Calculations on CdCo₄Fe₂Si (space group #166) (constrained to the Fe₂Co₄ZnSi lattice) with PBEsol yield a mean nearest-neighbour distance of 2.303 angstrom and a mean bond length between the Cd site and its 14 nearest neighbours of 2.616 angstrom.
With PBE, we obtain for Pb₃SnSe₄ (space group #65) ((001) in-plane biaxial strain of +1.5%, no out-of-plane cell relaxation) a mean nearest-neighbour distance of 3.097 angstrom, a min. Se–1NN distance of 3.076 angstrom and a d_max from Se to its first coordination shell of 3.161 angstrom.
Calculations on MgCd2 (space group Fd-3m) (on the lattice of MgZn2) with PBE yield a mean nearest-neighbour distance of 2.758 angstrom and a mean bond length between the Cd site and its 6 nearest neighbours of 2.608 angstrom.
Calculations on nevskite (BiSe) ((0001) in-plane biaxial strain of -2.4%, no out-of-plane cell relaxation) with PBE+D3(BJ) yield a mean nearest-neighbour distance of 2.904 angstrom, a min. Bi–1NN distance of 2.841 angstrom and a d_max from Bi to its first coordination shell of 3.317 angstrom.
Calculations on Ca4PSbO (space group I4mm) (on the lattice of Ca4AsSbO) with PBEsol yield a mean nearest-neighbour distance of 2.578 angstrom and a mean bond length between the P site and its 9 nearest neighbours of 3.116 angstrom.
With PBEsol, we obtain for an isolated sheet of WNbS₄ (biaxially strained in plane by +2%) a mean nearest-neighbour distance of 2.422 angstrom, a vertical height h between the lowest and highest atoms of 3.084 angstrom, a min. Nb–1NN distance of 2.452 angstrom and a d_max from Nb to its first coordination shell of 2.481 angstrom.
With PBE, we obtain for NbTa₃O₁₀ (space group #6) (shear strain of +3% between the [100] and [001] directions) a mean nearest-neighbour distance of 1.901 angstrom, a min. O–1NN distance of 1.799 angstrom and a d_max from O to its first coordination shell of 2.237 angstrom.
With PBEsol, we obtain for an isolated sheet of VAsBr (biaxially strained in plane by +3%) a mean nearest-neighbour distance of 2.511 angstrom, a vertical height h between the lowest and highest atoms of 3.179 angstrom, a min. As–1NN distance of 2.472 angstrom and a d_max from As to its first coordination shell of 2.472 angstrom.
With PBEsol, we obtain for HfNb3N4 (space group P-6m2) (-2.25% biaxial strain in the (10-10) plane, other dimensions held) a mean nearest-neighbour distance of 2.156 angstrom, a min. Hf–1NN distance of 2.192 angstrom and a d_max from Hf to its first coordination shell of 2.202 angstrom.
Calculations on cubic double perovskite TaGaSr₂O₆ ((110) in-plane biaxial strain of +3%, no out-of-plane cell relaxation) with PBEsol yield a mean nearest-neighbour distance of 2.159 angstrom, a min. Ta–1NN distance of 1.998 angstrom and a d_max from Ta to its first coordination shell of 2.008 angstrom.
With PBE+D3(BJ), we obtain for Hf2SSeTe2 (space group P3m1) (on the lattice of Mo2SSeTe2) a mean nearest-neighbour distance of 2.648 angstrom and a mean bond length between the Hf site and its 6 nearest neighbours of 2.709 angstrom.
Calculations on Ga₅InAs₃Sb₃ (space group #8) (shear strain of +6.75% between the [100] and [010] directions) with PBEsol yield a mean nearest-neighbour distance of 2.516 angstrom, a min. Ga–1NN distance of 2.441 angstrom and a d_max from Ga to its first coordination shell of 2.682 angstrom.
Calculations on Ti2O3 (space group R-3c) (on the lattice of In2O3) with PBE yield a mean nearest-neighbour distance of 2.037 angstrom and a mean bond length between the Ti site and its 6 nearest neighbours of 2.183 angstrom.
With r²SCAN, we obtain for Al₄NiRu (space group #166) (constrained to the RuNiSi₄ lattice) a mean nearest-neighbour distance of 2.351 angstrom and a mean bond length between the Al site and its 10 nearest neighbours of 2.606 angstrom.
With r²SCAN, we obtain for Zr3N2O3 (space group Cmc21) (-2.25% biaxial strain in the (001) plane, other dimensions held) a mean nearest-neighbour distance of 2.041 angstrom, a min. N–1NN distance of 2.010 angstrom and a d_max from N to its first coordination shell of 2.214 angstrom.
With PBE+D3(BJ), we obtain for WNbTe₄ (space group #31) ((100) in-plane biaxial strain of +2.4%, no out-of-plane cell relaxation) a mean nearest-neighbour distance of 2.772 angstrom, a min. Nb–1NN distance of 2.763 angstrom and a d_max from Nb to its first coordination shell of 2.956 angstrom.
Calculations on Bi₂ZnGeO₆ (space group #146) (constrained to the ZnBi₂SnO₆ lattice) with PBEsol yield a mean nearest-neighbour distance of 2.004 angstrom and a mean bond length between the Ge site and its 6 nearest neighbours of 1.961 angstrom.
Calculations on an isolated sheet of GeBi₂Te₄ with PBEsol yield a mean nearest-neighbour distance of 3.000 angstrom, a vertical height h between the lowest and highest atoms of 10.93 angstrom, an a-axis lattice constant of 4.284 angstrom and a mean bond length between the Ge site and its 6 nearest neighbours of 2.965 angstrom.
With r²SCAN, we obtain for CdSc (space group #221) (constrained to the AuCd lattice) a mean nearest-neighbour distance of 2.903 angstrom and a mean bond length between the Sc site and its 8 nearest neighbours of 2.903 angstrom.
With PBE, we obtain for Zn2SiO4 (space group I-42d) (+2.25% shear strain between [110] and [001]) a mean nearest-neighbour distance of 1.749 angstrom, a min. Zn–1NN distance of 1.984 angstrom and a d_max from Zn to its first coordination shell of 2.007 angstrom.
With PBEsol, we obtain for NiCoSi₂ (space group #4) (constrained to the RuNiSi₂ lattice) a mean nearest-neighbour distance of 2.373 angstrom and a mean bond length between the Co site and its 13 nearest neighbours of 2.618 angstrom.
Calculations on GaInAsSb (space group #25) (constrained to the InAlAsSb lattice) with PBEsol yield a mean nearest-neighbour distance of 2.586 angstrom and a mean bond length between the Ga site and its 4 nearest neighbours of 2.583 angstrom.
With PBEsol, we obtain for InN (space group F-43m) (-3% biaxial strain in the (001) plane, other dimensions held) a mean nearest-neighbour distance of 2.113 angstrom, a min. In–1NN distance of 2.113 angstrom and a d_max from In to its first coordination shell of 2.113 angstrom.
Calculations on Al₃ScO₆ (space group #8) (constrained to the GaAl₃O₆ lattice) with PBE yield a mean nearest-neighbour distance of 1.827 angstrom and a mean bond length between the Sc site and its 4 nearest neighbours of 1.918 angstrom.